Relaxed structures from a DFT study of these cases:
- an O vacancy with 2 N in place of 2 O beside it near the interface of monoclinic HfO2(001) on amorphous SiO2
- an O vacancy near the interface of monoclinic HfO2(001) on amorphous SiO2

They can include metastable forms and reference structures, such as a clean host or a free molecule. Learned potentials proposed many of the starting structures, and made any amorphous part.

A periodic cell (Hf50N2O175Si39, charge +3, net moment 1 μB), relaxed in r2SCAN:
266
Lattice="11.4649 0 0 0.1224 11.5557 0 0 0 26.6217" pbc="T T T"
O 0.536 4.079 0.044
O 10.495 1.84 0.099
O 2.899 8.636 0.084
O 7.953 8.839 0.104
O 3.452 11.321 0.086
O 1.192 6.732 0.213
O 6.161 4.15 0.309
O 2.798 2.294 0.511
O 9.655 5.304 0.523
O 0.608 9.312 0.493
O 7.46 0.271 0.613
Hf 5.696 11.398 0.637
O 5.487 7.008 0.75
Hf 3.574 6.777 0.919
Hf 10.017 9.017 0.95
Hf 0.793 2.238 1.196
Hf 7.776 4.496 1.226
Hf 9.139 0.787 1.379
Hf 4.728 3.183 1.359
Hf 2.418 10.097 1.524
Hf 0.143 5.582 1.556
Hf 6.846 8 1.655
O 1.204 0.314 1.779
O 8.326 2.697 1.834
O 3.628 4.902 1.764
O 5.872 9.737 1.897
O 10.656 7.36 2.014
O 5.489 1.463 2.381
O 10.145 10.7 2.407
O 0.925 3.779 2.536
O 7.768 6.174 2.46
O 3.307 8.36 2.573
O 10.832 1.754 2.738
O 8.633 8.678 2.727
O 6.319 4.035 2.832
O 1.677 6.274 2.832
O 3.861 10.968 2.788
O 3.536 2.841 3.227
O 10.321 5.104 3.224
O 8.141 0.552 3.276
O 1.245 9.725 3.255
O 5.905 7.581 3.495
Hf 0.348 11.551 3.624
Hf 7.156 2.291 3.661
Hf 2.639 4.618 3.665
Hf 9.515 6.968 3.684
Hf 4.857 9.35 3.723
Hf 3.992 1.054 4.008
Hf 10.877 3.354 4.126
Hf 6.339 5.695 4.143
Hf 1.791 7.938 4.097
Hf 8.693 10.312 4.073
O 1.956 0.762 4.436
O 4.34 5.39 4.488
O 6.683 10.023 4.481
O 8.877 2.993 4.562
O 11.249 7.539 4.589
O 5.878 1.308 5.059
O 1.317 3.629 5.1
O 8.231 5.921 5.117
O 10.557 10.547 5.051
O 3.668 8.232 5.17
O 11.161 1.466 5.334
O 6.612 3.772 5.401
O 2.078 6.078 5.424
O 8.971 8.387 5.383
O 4.394 10.712 5.359
O 3.614 2.056 5.916
O 1.389 9.013 5.904
O 8.299 11.361 5.934
O 10.514 4.422 5.95
O 5.98 6.605 6.063
Hf 1.614 1.732 6.251
Hf 8.504 4.064 6.323
Hf 3.959 6.364 6.338
Hf 10.883 8.637 6.308
Hf 6.31 10.975 6.269
Hf 9.927 0.441 6.692
Hf 5.342 2.735 6.699
Hf 0.784 5.083 6.739
Hf 3.142 9.645 6.719
Hf 7.725 7.357 6.752
O 4.379 4.52 7.144
O 6.77 9.152 7.135
O 2.211 11.455 7.11
O 9.098 2.313 7.288
O 11.369 6.89 7.287
O 10.899 10.312 7.627
O 6.26 1.061 7.706
O 1.646 3.385 7.715
O 8.603 5.684 7.761
O 4.054 7.956 7.798
O 0.132 1.292 7.913
O 4.814 10.528 7.95
O 7.036 3.63 7.992
O 2.47 5.943 8.042
O 9.375 8.208 8.049
O 2.011 9.241 8.488
O 8.856 0.09 8.571
O 4.267 2.39 8.584
O 11.135 4.721 8.632
O 6.7 7.058 8.702
Hf 1.094 11.045 8.839
Hf 7.901 1.865 8.909
Hf 3.354 4.213 8.916
Hf 5.732 8.829 8.927
Hf 10.248 6.542 9.047
Hf 4.728 0.554 9.297
Hf 0.129 2.894 9.271
Hf 9.409 9.819 9.345
Hf 7.136 5.215 9.375
Hf 2.567 7.535 9.402
O 2.742 0.083 9.832
O 5.126 4.913 9.819
O 7.426 9.58 9.793
O 0.576 7.121 10.028
O 11.29 9.95 10.129
O 9.634 2.156 10.197
O 6.583 0.838 10.305
O 1.997 3.123 10.253
O 9.002 5.348 10.328
O 0.481 1.012 10.367
O 7.353 3.312 10.532
O 4.44 7.753 10.451
O 5.151 10.187 10.546
O 2.852 5.564 10.608
O 9.706 7.943 10.781
O 4.298 1.53 11.137
O 2.208 8.993 11.098
O 11.245 3.807 11.248
Hf 2.287 1.389 11.333
O 9.066 10.887 11.269
O 6.769 6.134 11.525
Hf 10.414 0.578 11.623
Hf 9.183 3.766 11.625
Hf 4.775 5.864 11.605
Hf 0.199 8.354 11.599
Hf 7.056 10.518 11.623
Hf 6.131 2.235 11.819
Hf 3.939 9.263 11.917
Hf 1.513 4.645 11.982
O 5.001 3.904 12.43
Hf 8.38 7.137 12.436
O 0.285 10.654 12.403
O 1.569 6.97 12.526
O 7.365 8.822 12.463
O 2.499 2.919 12.794
N 0.907 0.394 12.854
O 7.239 0.738 12.903
O 9.679 1.811 13.04
O 9.41 5.153 13.036
O 4.121 7.572 13.019
O 5.19 10.717 12.988
O 7.607 3.16 13.065
O 3.266 5.288 13.248
O 10.552 7.324 13.202
Si 3.928 3.276 13.539
O 4.819 1.782 13.594
O 0.476 4.954 13.59
Si 2.765 6.802 13.608
Si 8.201 1.806 13.753
Si 10.626 5.801 13.948
N 1.873 9.643 14.047
Si 4.926 0.232 14.219
Si 0.81 11.064 14.321
O 8.069 6.937 14.375
O 10.733 10.707 14.747
O 3.661 11.412 14.892
O 3.758 3.535 15.079
O 2.407 7.215 15.123
O 8.082 1.725 15.347
O 6.021 0.246 15.381
O 10.476 5.55 15.528
Si 1.782 8.67 15.507
O 1.244 0.194 15.704
O 9.039 8.95 15.689
Si 8.174 7.577 15.851
O 0.228 8.606 15.912
Si 10.435 9.666 15.985
Si 2.796 11.187 16.244
Si 6.756 1.387 16.286
O 5.858 2.73 16.434
O 6.697 7.865 16.388
Si 4.49 3.612 16.518
O 2.659 9.58 16.525
O 4.715 5.184 16.758
O 8.859 6.694 17.039
Si 10.216 5.824 17.122
O 10.415 10.398 17.402
O 3.324 0.39 17.473
O 3.423 3.027 17.561
O 4.492 7.724 17.622
O 7.094 0.776 17.723
O 11.477 6.661 17.69
Si 6.001 8.322 17.768
O 6.229 9.911 17.828
Si 4.118 6.168 17.916
O 2.528 6.01 18.028
O 10.067 4.569 18.165
Si 3.032 1.707 18.396
O 1.471 1.685 18.747
Si 7.004 11.031 18.707
Si 1.159 6.371 18.799
Si 10.108 10.559 18.99
O 6.585 7.699 19.154
O 8.493 10.598 19.196
O 4.881 5.69 19.254
O 10.717 0.349 19.474
O 4.024 1.652 19.64
Si 10.712 4.337 19.68
O 0.659 5.135 19.706
O 1.392 7.689 19.679
O 10.782 9.33 19.804
Si 0.356 1.44 19.907
O 5.992 11.306 19.93
Si 6.086 6.435 20.037
O 10.991 2.804 20.053
O 7.331 5.452 20.281
Si 0.735 8.909 20.486
O 1.813 10.13 20.455
Si 4.842 0.74 20.692
O 9.763 4.894 20.863
O 1.169 0.984 21.25
O 5.84 1.705 21.497
Si 8.3 5.019 21.505
O 5.448 6.827 21.482
Si 2.2 11.224 21.605
O 3.803 11.538 21.563
O 5.216 4.187 21.973
O 0.501 8.497 22.038
O 7.748 3.592 22.105
Si 6.252 2.996 22.348
Si 5.029 5.692 22.556
O 8.279 6.183 22.66
O 1.731 10.582 23.041
O 3.538 5.812 23.103
Si 0.748 9.314 23.409
O 6.075 2.473 23.886
O 5.995 5.817 23.853
Si 7.392 6.584 23.969
O 10.792 9.79 23.998
O 7.125 8.15 24.246
O 10.132 0.691 24.325
O 11.22 2.986 24.405
O 1.724 4.643 24.363
O 8.284 10.409 24.501
O 3.544 1.419 24.576
Si 3.23 5.15 24.551
O 1.349 8.363 24.578
O 10.731 5.511 24.75
Si 9.812 10.761 24.804
Si 4.826 2.418 24.881
O 4.155 3.875 24.96
Si 0.336 4.351 25.047
Si 11.089 1.613 25.191
O 8.151 6.011 25.297
Si 7.284 9.394 25.274
O 1.13 1.089 25.68
O 3.459 6.202 25.705
O 5.949 10.174 25.715
Si 9.691 6.208 25.759
Si 2.769 1.093 25.961
O 10.15 7.716 26.014
Si 1.398 8.206 26.174
O 5.231 1.813 26.362
O 9.972 10.776 26.433

A periodic cell (Hf50N2O175Si39, charge +3, net moment 1 μB), relaxed in r2SCAN:
266
Lattice="11.4649 0 0 0.1224 11.5557 0 0 0 26.6217" pbc="T T T"
O 0.548 4.081 0.026
O 10.499 1.807 0.096
O 1.267 6.724 0.118
O 2.944 8.642 0.096
O 7.958 8.804 0.103
O 3.461 11.322 0.079
O 6.154 4.15 0.303
O 2.793 2.289 0.529
O 9.671 5.264 0.528
O 0.63 9.273 0.484
O 7.466 0.224 0.623
O 5.377 7.003 0.74
Hf 5.693 11.38 0.672
Hf 10.011 8.994 0.961
Hf 3.493 6.805 1.119
Hf 0.789 2.21 1.2
Hf 7.772 4.46 1.223
Hf 9.136 0.761 1.392
Hf 4.74 3.17 1.395
Hf 2.428 10.11 1.542
Hf 0.117 5.534 1.581
Hf 6.812 7.95 1.634
O 1.203 0.297 1.772
O 8.315 2.656 1.807
O 3.636 4.881 1.767
O 5.871 9.699 1.891
O 10.687 7.333 1.998
O 5.486 1.429 2.385
O 7.753 6.145 2.433
O 10.145 10.662 2.399
O 0.919 3.765 2.528
O 3.302 8.345 2.585
O 10.832 1.728 2.733
O 8.621 8.635 2.706
O 6.313 4 2.821
O 1.728 6.279 2.758
O 3.875 10.944 2.783
O 3.546 2.831 3.244
O 10.342 5.094 3.212
O 8.158 0.532 3.29
O 1.256 9.717 3.258
O 5.886 7.546 3.47
Hf 0.34 11.535 3.647
Hf 7.15 2.263 3.677
Hf 2.629 4.591 3.689
Hf 9.502 6.954 3.692
Hf 4.868 9.335 3.75
Hf 3.986 1.033 4.034
Hf 10.865 3.32 4.145
Hf 1.768 7.928 4.132
Hf 8.681 10.275 4.084
Hf 6.329 5.661 4.154
O 1.948 0.745 4.428
O 8.862 3.022 4.502
O 4.327 5.375 4.474
O 6.671 10.001 4.466
O 11.237 7.53 4.569
O 10.555 10.527 5.048
O 5.877 1.286 5.053
O 1.313 3.61 5.09
O 8.227 5.908 5.096
O 3.656 8.225 5.168
O 11.151 1.447 5.33
O 6.597 3.754 5.386
O 2.063 6.061 5.393
O 8.959 8.363 5.371
O 4.386 10.698 5.36
O 3.603 2.03 5.913
O 1.371 8.984 5.915
O 8.29 11.272 5.937
O 10.502 4.371 5.952
O 5.966 6.572 6.051
Hf 1.601 1.721 6.274
Hf 8.481 4.037 6.328
Hf 10.856 8.614 6.335
Hf 6.294 10.944 6.294
Hf 3.94 6.344 6.353
Hf 9.906 0.404 6.702
Hf 5.328 2.716 6.715
Hf 3.121 9.634 6.746
Hf 0.77 5.061 6.757
Hf 7.708 7.329 6.773
O 8.97 2.219 7.133
O 4.363 4.502 7.134
O 6.722 9.105 7.11
O 2.198 11.45 7.108
O 11.331 6.859 7.244
O 6.212 1.022 7.681
O 1.646 3.359 7.701
O 10.894 10.268 7.651
O 8.583 5.644 7.758
O 4.019 7.936 7.788
O 0.11 1.277 7.919
O 7.015 3.609 7.986
O 2.453 5.924 8.024
O 9.355 8.187 8.048
O 4.787 10.496 7.951
O 1.994 9.258 8.511
O 8.849 0.077 8.558
O 4.251 2.374 8.583
O 11.153 4.72 8.613
O 6.678 7.022 8.696
Hf 7.893 1.857 8.895
Hf 3.331 4.199 8.927
Hf 5.69 8.789 8.937
Hf 1.077 11.077 8.863
Hf 10.234 6.515 9.062
Hf 4.711 0.534 9.305
Hf 0.096 2.89 9.309
Hf 7.122 5.183 9.407
Hf 2.507 7.524 9.427
Hf 9.385 9.817 9.367
O 7.396 9.557 9.733
O 2.708 0.082 9.844
O 5.103 4.883 9.818
O 9.612 2.453 9.851
O 0.552 7.097 9.948
O 11.27 10.091 10.214
O 6.576 0.806 10.273
O 2.005 3.118 10.272
O 8.981 5.351 10.37
O 0.411 1.001 10.462
O 7.31 3.274 10.537
O 4.417 7.73 10.451
O 5.119 10.162 10.535
O 2.834 5.552 10.61
O 9.691 7.915 10.774
O 4.299 1.49 11.147
O 2.157 8.918 11.144
O 11.259 3.824 11.249
O 9.011 10.845 11.229
Hf 2.279 1.407 11.359
O 6.737 6.08 11.515
Hf 9.208 3.643 11.577
Hf 4.749 5.828 11.609
Hf 7.042 10.447 11.605
Hf 0.135 8.206 11.723
Hf 6.149 2.162 11.827
Hf 10.812 11.518 11.815
Hf 3.9 9.251 11.921
Hf 1.517 4.618 12.025
O 5.041 3.846 12.448
Hf 8.385 7.041 12.407
O 7.358 8.728 12.393
O 1.541 6.859 12.561
O 11.34 9.871 12.742
O 9.72 1.562 12.823
O 2.542 2.933 12.81
O 7.218 0.614 12.888
N 1.104 0.548 12.986
O 7.689 2.999 13.023
O 4.097 7.573 13.019
O 5.18 10.648 12.998
O 9.346 4.984 13.06
O 10.511 7.105 13.184
O 3.302 5.286 13.261
Si 8.31 1.624 13.648
O 4.796 1.686 13.626
Si 3.982 3.203 13.551
O 0.459 4.812 13.644
Si 2.769 6.78 13.621
Si 10.568 5.61 13.958
N 1.962 9.766 14.077
Si 4.987 0.14 14.254
O 8.106 6.957 14.369
Si 0.97 11.218 14.439
O 10.87 11.015 14.908
O 3.876 3.564 15.073
O 2.379 7.254 15.109
O 3.849 11.214 15.088
O 6.151 0.197 15.346
O 8.24 1.6 15.26
O 10.387 5.395 15.543
Si 1.756 8.713 15.484
O 9.043 9.138 15.476
O 1.459 0.303 15.817
Si 8.271 7.719 15.778
O 0.176 8.671 15.782
Si 10.443 9.792 15.917
Si 6.908 1.343 16.213
O 6.023 2.705 16.342
O 6.816 7.936 16.408
Si 2.909 11.112 16.392
Si 4.646 3.565 16.491
O 2.575 9.527 16.628
O 4.86 5.125 16.814
O 9.085 6.97 16.983
Si 10.278 5.887 17.089
O 10.371 10.336 17.414
O 3.586 2.913 17.5
O 0.2 6.595 17.534
O 4.602 7.682 17.615
O 3.418 0.269 17.666
O 7.2 0.767 17.68
Si 6.089 8.332 17.787
Si 4.236 6.129 17.935
O 6.26 9.926 17.886
O 2.651 5.952 18.074
O 10.023 4.731 18.227
Si 3.115 1.689 18.421
O 1.537 1.744 18.704
Si 1.249 6.368 18.745
Si 7.051 11.073 18.712
Si 10.128 10.578 18.992
O 6.657 7.713 19.188
O 4.97 5.688 19.302
O 8.522 10.64 19.258
O 10.773 0.378 19.399
O 1.424 7.725 19.587
O 4.034 1.751 19.726
Si 10.728 4.402 19.688
O 0.676 5.2 19.704
Si 0.396 1.486 19.834
O 10.811 9.367 19.83
O 6.03 11.416 19.913
O 11.02 2.848 19.97
Si 6.151 6.462 20.08
O 7.397 5.487 20.344
Si 0.784 8.922 20.44
O 1.855 10.148 20.422
Si 4.864 0.789 20.72
O 9.82 4.882 20.943
O 1.195 1.019 21.189
O 5.485 6.846 21.525
O 5.844 1.714 21.595
Si 8.35 5.026 21.563
Si 2.215 11.257 21.562
O 3.824 11.548 21.559
O 5.207 4.21 22.019
O 0.583 8.482 21.997
O 7.757 3.612 22.153
Si 6.26 3.029 22.398
Si 5.048 5.717 22.594
O 8.316 6.179 22.732
O 1.711 10.63 22.999
O 3.56 5.869 23.178
Si 0.773 9.33 23.355
O 6 5.818 23.902
O 6.088 2.559 23.955
Si 7.399 6.585 24.012
O 10.798 9.737 23.957
O 10.163 0.639 24.314
O 1.672 4.617 24.3
O 7.115 8.148 24.261
O 11.196 2.947 24.403
Si 3.158 5.119 24.545
O 1.421 8.415 24.538
O 8.296 10.388 24.501
O 3.552 1.48 24.593
O 10.695 5.476 24.737
Si 9.834 10.711 24.786
Si 4.835 2.462 24.933
O 4.13 3.928 25.032
Si 0.296 4.316 25.033
Si 11.095 1.571 25.192
Si 7.286 9.393 25.286
O 8.132 6.019 25.359
O 1.144 1.079 25.678
O 5.954 10.171 25.727
O 3.21 6.189 25.783
Si 9.688 6.184 25.775
Si 2.782 1.102 25.971
O 10.185 7.678 26.021
Si 1.467 8.257 26.125
O 5.231 1.819 26.392
O 10 10.722 26.415

A periodic cell (Hf50N2O175Si39, charge +3, net moment 1 μB), relaxed in r2SCAN:
266
Lattice="11.4649 0 0 0.1224 11.5557 0 0 0 26.6217" pbc="T T T"
O 0.547 4.082 0.038
O 10.499 1.811 0.11
O 1.263 6.725 0.131
O 2.945 8.64 0.109
O 7.96 8.804 0.113
O 3.461 11.323 0.09
O 6.159 4.151 0.311
O 2.795 2.29 0.538
O 9.672 5.271 0.536
O 0.632 9.275 0.495
O 7.469 0.227 0.632
Hf 5.697 11.383 0.677
O 5.379 7.005 0.755
Hf 10.013 8.997 0.973
Hf 3.494 6.806 1.133
Hf 0.791 2.213 1.21
Hf 7.776 4.463 1.233
Hf 9.138 0.763 1.404
Hf 4.744 3.171 1.398
Hf 0.117 5.537 1.59
Hf 6.813 7.954 1.645
Hf 2.43 10.112 1.553
O 1.205 0.299 1.783
O 8.318 2.66 1.819
O 3.64 4.88 1.777
O 5.872 9.705 1.903
O 10.69 7.337 2.011
O 5.489 1.433 2.391
O 7.756 6.15 2.443
O 10.148 10.665 2.413
O 0.922 3.769 2.538
O 3.306 8.35 2.599
O 10.835 1.731 2.744
O 8.623 8.64 2.72
O 6.315 4.005 2.829
O 1.732 6.282 2.766
O 3.876 10.947 2.798
O 10.344 5.098 3.221
O 8.16 0.535 3.301
O 3.551 2.834 3.254
O 1.257 9.72 3.268
O 5.89 7.553 3.484
Hf 7.153 2.269 3.685
Hf 2.634 4.594 3.696
Hf 9.505 6.959 3.704
Hf 0.343 11.539 3.658
Hf 4.872 9.34 3.762
Hf 3.99 1.037 4.043
Hf 1.772 7.932 4.142
Hf 8.685 10.28 4.098
Hf 10.869 3.324 4.154
Hf 6.333 5.666 4.162
O 1.951 0.749 4.437
O 8.866 3.025 4.513
O 4.331 5.384 4.481
O 6.676 10.004 4.481
O 11.24 7.534 4.582
O 5.881 1.291 5.062
O 1.317 3.615 5.098
O 8.23 5.914 5.105
O 10.56 10.531 5.063
O 3.66 8.23 5.18
O 11.153 1.451 5.339
O 6.6 3.759 5.392
O 2.067 6.067 5.399
O 8.965 8.369 5.387
O 4.392 10.702 5.376
O 3.608 2.03 5.924
O 1.375 8.99 5.923
O 10.507 4.38 5.96
O 8.295 11.279 5.953
O 5.971 6.578 6.064
Hf 1.604 1.724 6.281
Hf 8.486 4.044 6.334
Hf 10.862 8.622 6.347
Hf 6.3 10.948 6.31
Hf 3.944 6.35 6.361
Hf 9.911 0.41 6.717
Hf 5.333 2.718 6.722
Hf 0.776 5.07 6.762
Hf 7.708 7.341 6.786
Hf 3.127 9.637 6.758
O 8.98 2.227 7.148
O 4.361 4.502 7.13
O 6.729 9.118 7.133
O 2.199 11.451 7.116
O 11.341 6.871 7.261
O 6.218 1.027 7.693
O 1.649 3.366 7.704
O 10.898 10.273 7.669
O 8.59 5.654 7.763
O 4.027 7.942 7.802
O 0.117 1.282 7.924
O 7.022 3.616 7.986
O 2.458 5.931 8.028
O 4.79 10.499 7.974
O 9.36 8.195 8.07
O 1.993 9.259 8.517
O 8.859 0.083 8.583
O 4.263 2.381 8.595
O 11.16 4.733 8.618
O 6.691 7.04 8.707
Hf 7.897 1.866 8.905
Hf 3.338 4.205 8.927
Hf 1.082 11.077 8.869
Hf 5.692 8.8 8.967
Hf 10.245 6.526 9.074
Hf 4.717 0.539 9.323
Hf 0.1 2.901 9.307
Hf 7.138 5.195 9.402
Hf 2.53 7.532 9.436
Hf 9.385 9.821 9.392
O 2.708 0.098 9.842
O 5.115 4.909 9.795
O 7.397 9.571 9.767
O 9.618 2.451 9.87
O 0.562 7.104 9.981
O 11.271 10.098 10.244
O 6.587 0.814 10.287
O 2.005 3.127 10.27
O 8.996 5.363 10.365
O 0.406 1.019 10.453
O 7.321 3.293 10.535
O 4.424 7.736 10.46
O 2.843 5.557 10.605
O 5.111 10.166 10.58
O 9.711 7.934 10.8
O 2.174 8.918 11.135
O 4.307 1.491 11.158
O 11.264 3.83 11.246
O 9.029 10.835 11.275
Hf 2.288 1.411 11.367
O 6.759 6.101 11.508
Hf 9.213 3.663 11.582
Hf 4.772 5.849 11.588
Hf 7.036 10.46 11.64
Hf 0.165 8.226 11.72
Hf 10.683 0.043 11.797
Hf 6.154 2.181 11.832
Hf 1.524 4.614 12.006
Hf 3.884 9.261 11.992
O 5.062 3.882 12.41
Hf 8.389 7.056 12.432
O 7.367 8.746 12.434
O 1.567 6.864 12.563
O 11.554 9.979 12.746
O 9.718 1.606 12.823
O 2.559 2.938 12.806
O 7.229 0.638 12.898
N 1.118 0.526 12.952
O 7.695 3.031 13.029
O 9.38 5.024 13.047
O 4.122 7.538 13.021
O 5.18 10.681 13.028
O 3.318 5.251 13.244
O 10.537 7.157 13.212
Si 3.994 3.284 13.536
O 4.857 1.767 13.612
O 0.479 4.834 13.631
Si 2.793 6.744 13.624
Si 8.309 1.655 13.661
Si 10.598 5.642 13.959
N 2.115 9.616 13.999
Si 4.982 0.219 14.247
Si 0.886 10.953 14.225
O 8.081 6.913 14.382
O 10.766 10.874 14.792
O 3.776 11.436 15.027
O 3.907 3.605 15.069
O 2.421 7.149 15.135
O 8.229 1.623 15.27
O 6.134 0.214 15.356
O 10.423 5.412 15.541
Si 1.859 8.645 15.463
O 9.089 8.996 15.571
O 1.298 0.041 15.676
Si 8.238 7.626 15.821
O 0.278 8.674 15.772
Si 10.473 9.73 15.918
Si 6.901 1.352 16.226
Si 2.833 11.111 16.288
O 6.017 2.711 16.376
O 6.779 7.91 16.416
Si 4.638 3.568 16.506
O 2.736 9.489 16.527
O 4.854 5.12 16.867
O 8.972 6.803 17.026
Si 10.249 5.822 17.108
O 10.432 10.32 17.4
O 3.549 2.905 17.474
O 3.247 0.27 17.602
O 0.119 6.602 17.591
O 4.566 7.678 17.629
O 7.202 0.758 17.683
Si 6.053 8.326 17.79
O 6.243 9.921 17.873
Si 4.193 6.129 17.959
O 2.603 5.948 18.055
O 10.041 4.628 18.214
Si 3.054 1.682 18.387
O 1.491 1.81 18.724
Si 7.057 11.053 18.701
Si 1.21 6.345 18.762
Si 10.144 10.556 18.973
O 6.616 7.721 19.199
O 8.534 10.604 19.215
O 10.771 0.36 19.4
O 4.898 5.716 19.351
O 1.412 7.688 19.621
O 4.021 1.681 19.659
Si 10.713 4.36 19.703
O 0.662 5.156 19.71
O 10.813 9.348 19.828
Si 0.377 1.475 19.858
O 6.055 11.394 19.921
O 10.979 2.816 20.054
Si 6.11 6.475 20.098
O 7.353 5.49 20.341
O 1.859 10.116 20.429
Si 0.777 8.9 20.454
Si 4.858 0.768 20.689
O 9.785 4.896 20.92
O 1.198 0.989 21.191
Si 8.32 5.029 21.549
O 3.83 11.531 21.548
O 5.808 1.736 21.552
O 5.478 6.865 21.556
Si 2.224 11.232 21.561
O 5.186 4.224 22.031
O 0.567 8.476 22.014
O 7.733 3.611 22.138
Si 6.234 3.03 22.381
Si 5.039 5.728 22.616
O 8.298 6.176 22.726
O 1.726 10.613 23.004
O 3.552 5.882 23.203
Si 0.776 9.325 23.367
O 6.069 2.539 23.933
O 5.995 5.818 23.921
Si 7.396 6.584 24.015
O 10.809 9.745 23.978
O 10.158 0.644 24.327
O 1.675 4.606 24.315
O 7.115 8.147 24.269
O 11.188 2.951 24.416
O 1.423 8.409 24.55
O 8.301 10.385 24.512
O 3.543 1.477 24.6
Si 3.157 5.116 24.562
O 10.704 5.484 24.747
Si 9.836 10.713 24.8
Si 4.832 2.456 24.931
O 4.135 3.925 25.04
Si 0.296 4.317 25.044
Si 11.091 1.575 25.204
Si 7.288 9.391 25.294
O 8.139 6.02 25.358
O 1.141 1.083 25.69
O 5.957 10.171 25.736
O 3.207 6.179 25.805
Si 9.691 6.189 25.782
Si 2.779 1.102 25.98
O 10.188 7.683 26.031
Si 1.467 8.257 26.137
O 5.234 1.818 26.391
O 10 10.727 26.43
